Calculated properties

According to PBEsol, the Bi_Te defect in KHgTlTe (space group F-43m, No. 216) (1 in 8) has a net spin moment of the cell of 0.999 μB and a largest spin moment on one atom of 0.238 μB.

At the HSE06 level, a (110) film of ThAu2In (about 12 Å thick) shows a density of states within about 0.2 eV of the Fermi level of 0.434 states/eV per atom.

According to PBEsol, Hf4Co2Ni2SiGe7 (space group Cm, No. 8) has a density of states within about 0.4 eV of the Fermi level of 0.432 states/eV per atom and an energy of mixing from Hf2CoNiSi4 and Hf2CoNiGe4 in the Pm structure of 6.766 meV/atom.

At the PET-OMAD-S (machine-learned potential) level, RbAgHgTe2 (space group C2/m, No. 12) shows a volume of 34.0 Å³ per atom.

At the HSE06 level, the Cd_Zn defect in ZnSb2 (space group P4_32_12, No. 96) (1 in 8) (remark: doubtful: it includes the strain energy of another functional's geometry) shows a substitution energy of 0.12 eV.

According to PBEsol, La3CuO6 (space group P2/m, No. 10) has a volume of 14.5 Å³ per atom.

At the OFR2 level, the Zn_Si defect (4-fold site) in IrNiSi4 (space group R-3m, No. 166) (1 in 16) shows a density of states within about 0.4 eV of the Fermi level of 0.270 states/eV per atom.

According to PBEsol, La2CdZnSbPO2 (space group I212121) has a volume of 20.0 Å³ per atom.

At the PBEsol level, YWN3 (space group C2/m, No. 12) shows an elastic Debye temperature of 421.5 K.

According to N12, the HfPd3Al2(10-10) surface (space group P-3m1, No. 164) (7.7 Å film) has a work function of 3.39 eV.

According to mBEEF, WPt6Au (space group P4/mmm, No. 123) has a density of states within about 0.4 eV of the Fermi level of 0.707 states/eV per atom.

According to PBEsol+DMFT, the Cu_i^× defect in vanadium(III) chloride (space group P-31m, No. 162) (24-atom cell) has a largest lasting moment of a d shell in the paramagnet of 2.201 μB and a largest instantaneous moment of a d shell of 2.425 μB.

According to SCAN+rVV10, the MnFe2Ni3(101) surface (space group P4/mmm, No. 123) (7.2 Å film) has a net moment of 1.96 μB per atom.

According to HSE06, CsRbOsO4 (space group I-4, No. 82) has a bulk modulus of 14 GPa.

At the PBEsol level, TaNi2Au (space group Fmmm) shows an elastic Debye temperature of 278.1 K.

At the r2SCAN+D3(BJ)-ATM level, the Na_Cd defect in cadmium indate (space group I4_1/amd, No. 141) (1 in 4) shows a net spin moment of the cell of 0.995 μB and a largest spin moment on one atom of 0.131 μB.